rev-vdW-DF2 predicts that H_ad on Cp/Rh(211) with a Cp surface density of 1.7 nm⁻² (surface cell area 1.78 nm²) (remark: this method missed its lab check on clean surfaces; the search may have missed a lower arrangement of the layer; the clean surface's cell may differ in width) has a change in adsorption energy from the clean surface (positive if weaker) of -0.03 eV.
DD-PBE0 on HSE06 geometries gives Si-site Fe in zinc-blende Si0.5Ge0.5 in No. 216 (an ordered alloy, charge -2, spin 2, about Td symmetry, nucleus: Ge with 4 Si at 2.39 to 2.40 Å, 6.06 Å from the atom with the most spin, mean of 12 alike) (remark: the isotropic part lacks core polarization) an isotropic ⁷³Ge hyperfine coupling a of -0.79 MHz and an axial ⁷³Ge hyperfine coupling b (A∥ = a + 2b) of -0.29 MHz.
CCSD(T)//ωB97X-D3(BJ) predicts that SiH2Cl2 + CH3CH2OH → SiHCl2OCH2CH3 + H2 (gas-phase protonolysis) has a reaction enthalpy at 298 K of -111.0 kJ/mol.
r²SCAN+rVV10//rev-vdW-DF2 gives the reaction Ru(acac)2(CO)2* → Ru(acac)2(CO)* + CO* on Al-terminated RuAl(100) precovered with 1.9 acac per nm² (1.61 nm² cell, acac: acetylacetonate) (remark: the same calculation in rev-vdW-DF2 missed its lab check on clean surfaces' barriers; any barrier to entering the layer is left out) an energy of the transition state relative to the gas-phase reactant of -2.58 eV.
r2SCAN gives Ti-site Co in antiferrodistortive strontium titanate (M_tot = 3 μ_B at q = 0, M_tot = 4 μ_B at q = -1, metastable state at q = 0) (remark: a lower electronic state was found; the spin is unsure; depends on the cell's size; may include a distortion of the host itself; such energies were too low in their lab check) a vertical emission energy if radiative (electron capture at charge 0) of 0.46 eV and a vertical photoionization energy (hole release from charge 0) of 1.84 eV.
harmonic transition-state theory on r²SCAN+rVV10//rev-vdW-DF2 predicts that the dissociation of adsorbed N2H4 into NH2NH* and H* on Ru(0001) bearing 1.3 2,4-dimethylpentadienyl per nm² (1.59 nm² cell, dmpd: 2,4-dimethylpentadienyl) (remark: the same calculation in rev-vdW-DF2 missed its lab check on clean surfaces' barriers) has a log10 of the forward rate constant in s⁻¹ (200 °C) of 6.6, a log10 of the forward rate constant in s⁻¹ (300 °C) of 7.8, a log10 of the forward rate constant in s⁻¹ (400 °C) of 8.6 and a log10 of the backward rate constant in s⁻¹ (300 °C, per site at unit coverages) of 0.0.
DD-PBE0 gives F occupying the oxygen site in a-InGaZnO4 cooled from the melt at 270 K/ps (per-site values, averaged) (remark: a learned potential made the glass; not checked against measurements; a lower hop is often missed; one hop doesn't show how mobile it is) a lowest single-hop barrier (charge +1, F moves to another place) of 1.33 eV.
harmonic transition-state theory on rev-vdW-DF2 predicts that the reaction ZrCp2Cl2* + Al(C2H5)2* → ZrCp2Cl* + Al(C2H5)2Cl* on Al-terminated D023-ZrAl3(110) (remark: this method missed its lab check on barriers; only an estimate, as no saddle converged; a reactant or product has no intact minimum) has a log10 of the backward rate constant in s⁻¹ (300 °C, per site at unit coverages) of 2.6.
PBEsol at r²SCAN's lattice gives the S–H complex (S_C–H_i) in cubic diamond (carbon) (charge +1, C3v symmetry, local vibrational mode: the highest of 2, mainly a stretch of S-H) a harmonic wavenumber of 3029 cm-1.
CCSD(T)//ωB97X-D3(BJ) predicts that the gas-phase dissociative electron attachment e⁻ + BCl2(OSiMe3) → BCl2⁻ + OSiMe3 (remark: not checked against measurements) has a thermochemical threshold energy at 0 K of 5.13 eV.
r2SCAN predicts that a Zn atom (bonded to 4 O; 3.70 Å from the defect) (the lower in shift of 2 such) at an O vacancy with one H 2.3 Å away (charge -1; as H on metal; the missing O was bonded to 1 In and 4 Zn; the metals nearest to the vacant site are Zn at 1.5 Å, Zn at 1.7 Å, Zn at 2.0 Å, Zn at 2.4 Å and In at 2.4 Å) in In-Zn-O in the amorphous phase (In:Zn at. ratio 1:5) (remark: not checked against measurements; a learned potential made the glass; it may ionize in a larger cell; metals trap two of the electrons, and in HSE06 such forms are almost never as stable as charge +1; without the cell's charged background, about 0.2 eV higher per unit of positive charge; with the core hole its sign may differ) has an initial-state Zn 1s binding-energy shift (relative to its element's mean in the defect-free film) of 0.07 eV and an initial-state Zn 1s binding-energy shift (relative to the same atom without the defect) of 0.02 eV.
HSE06 predicts that Si-site Mg in 3C-silicon carbide in No. 216 (3C polytype, charge -1, spin 1/2, about C3v symmetry, nucleus: C with 3 Si at 1.86 Å and 1 Mg at 2.20 Å, with the most spin) has an isotropic ¹³C hyperfine coupling a of 50.7 MHz, an axial ¹³C hyperfine coupling b (A∥ = a + 2b) of 53.1 MHz, a net spin on the atom (in its Voronoi cell) of 0.564 electrons, a net s spin on the atom (in its PAW sphere) of 0.017 electrons and a net p spin on the atom (in its PAW sphere) of 0.299 electrons.